DFT results

Task: estimate the PBEsol result for CsSrSb2As2 in Pm.
Answer: mean distance from the Cs site to its 10 nearest neighbours 3.856 Å